Simulation summary

Formula	Symmetry	System	Functional	Remark	Result
Mg<sub>4</sub>BC	P3m1	-	r2SCAN+D3(BJ)	-	average DOS within approximately ±0.4 eV of the Fermi level 0.274 states/eV per atom
Pr<sub>2</sub>Zr<sub>2</sub>O<sub>5</sub>S<sub>2</sub>	I4/mmm	pressurized to 10 GPa	HSE06	-	maximum local spin moment 1.899 Bohr magnetons
Na<sub>4</sub>TeO<sub>5</sub>	I4	biaxially strained by +0.5% in the (110) plane	SCAN	-	CBM effective mass 0.49 m₀
FePt<sub>2</sub>Zn	P4/mmm	biaxially strained by +1.2% in the (001) plane	LDA	-	average DOS within approximately ±0.2 eV of the Fermi level 0.472 states/eV per atom; ⟨v<sub>F</sub>⟩ 5.397 10⁵ m/s; electron spin polarization in an energy window around E<sub>F</sub> -37.11 %; maximum local spin moment 2.810 Bohr magnetons; orbital magnetic moment μ<sub>L</sub> of the most magnetic species 0.086 Bohr magnetons; E<sub>strained</sub> − E<sub>unstrained</sub> 2.809 meV/atom
InSeF	C2/m	-	r2SCAN+D3(BJ)	doubtful: two programs disagree under rev-vdW-DF2	unit-cell parameter a 12.08 angstrom
Rb<sub>3</sub>AlF<sub>6</sub>	I4/mmm	-	PET-MAD-S 1.6 (machine-learned potential)	-	elastic stiffness coefficient c<sub>11</sub> 59.43 GPa; elastic stiffness coefficient c<sub>12</sub> 5.81 GPa; elastic stiffness coefficient c<sub>13</sub> 31.35 GPa; elastic stiffness coefficient c<sub>33</sub> 99.45 GPa; elastic stiffness coefficient c<sub>44</sub> 12.28 GPa
In<sub>5</sub>AlN<sub>3</sub>As<sub>3</sub>	P3m1	shear strain of +4.5% between the [0001] and [11-20] directions	PET-OMat-S (machine-learned potential)	-	E<sub>strained</sub> − E<sub>unstrained</sub> 2.858 meV/atom; tangential stress 1.000 GPa
Pd12In3Sn	P4/mmm	on the lattice of Ag12In3Sn	vdW-DF2	-	average DOS within approximately ±0.4 eV of the Fermi level 0.840 states/eV per atom
C<sub>4</sub>H<sub>12</sub>Br<sub>4</sub>FeAs	F-43m	shear strain of +1.5% between the [001] and [110] directions	LDA	-	net spin moment 0.2 μB per atom
ZnSnAsP	I212121	+2.4% uniaxial strain along [100]	HSE06	-	calculated band-gap energy 1.1 eV
NiAs-type IrSn	P63/mmc	-0.75% biaxial strain in the (11-20) plane	BEEF-vdW	-	average DOS within approximately ±0.2 eV of the Fermi level 0.418 states/eV per atom; ⟨v<sub>F</sub>⟩ 7.304 10⁵ m/s; E<sub>strained</sub> − E<sub>unstrained</sub> 1.485 meV/atom; average in-plane normal stress (+ tensile, − compressive) -1.465 GPa
NaAlTe<sub>2</sub>	I-42d	constrained to the AgAlTe<sub>2</sub> lattice	MN12-SX	-	calculated band-gap energy 3.3 eV
LaScAg<sub>2</sub>Cd<sub>2</sub>P<sub>4</sub>	P3m1	-	HSE06	-	E<sub>f</sub> -0.7 eV/atom
Zn2InSb2	I4/mmm	-	WC	-	V/N 24 A^3/atom
Ba<sub>2</sub>FePbO<sub>6</sub>	Fm-3m	pressurized to 12 GPa	TM	not the ground state	V/N 13 A^3/atom
ZnLuAlTe<sub>4</sub>	I-4	-	r2SCAN	-	CBM effective mass 0.45 m₀
InSiO3	P-31m	-	LAK	-	V/N 14 A^3/atom
CoPd<sub>5</sub>	Amm2	-	HSE03	-	average DOS within approximately ±0.2 eV of the Fermi level 0.533 states/eV per atom; electron spin polarization in an energy window around E<sub>F</sub> -58.09 %; maximum local spin moment 2.523 Bohr magnetons
InBi	P-6m2	uniaxially strained by +2% along [0001]	r2SCAN	doubtful: the k-mesh, or the interpolation on it, may be too coarse	c-axis lattice parameter 6.061 angstrom
FeNi<sub>12</sub>Ag<sub>3</sub>	P4/mmm	-	PET-OMat-S (machine-learned potential)	-	VRH shear modulus G 71.93 GPa; isotropic Young's modulus in the Voigt–Reuss–Hill (VRH) scheme 189.1 GPa; elastic stiffness coefficient c<sub>11</sub> 226.8 GPa; elastic stiffness coefficient c<sub>12</sub> 143.3 GPa; elastic stiffness coefficient c<sub>13</sub> 140.9 GPa; elastic stiffness coefficient c<sub>33</sub> 227.3 GPa
C<sub>14</sub>H<sub>24</sub>CoN<sub>2</sub>O<sub>15</sub>As<sub>4</sub>	C2/c	constrained to the C<sub>14</sub>H<sub>24</sub>CoN<sub>2</sub>O<sub>15</sub>P<sub>4</sub> lattice	rVV10	-	maximum local spin moment 2.533 Bohr magnetons
Sn5SiN8	R-3m	on the lattice of Sn5GeN8	r2SCAN	-	calculated band-gap energy 0.7 eV
Pb<sub>2</sub>ScNbO<sub>6</sub>	C2/m	-	HSE06	-	E<sub>onset</sub> (α = 10 μm⁻¹) 4.404 eV; R(589 nm) 17.21 %; optical constant n at 589 nm 2.418; k (589 nm) 0.000; optical constant n at 193 nm 2.500; k (193 nm) 1.688
AgPSe	Pnma	-0.8% biaxial strain in the (001) plane	r2SCAN	-	unit-cell parameter a 12.31 angstrom; b lattice parameter 3.622 angstrom; c-axis lattice parameter 6.065 angstrom; crystallographic density D<sub>x</sub> 5.347 g/cm³; mean NN distance 2.289 angstrom; shortest P–X distance (X in the first shell) 2.234 angstrom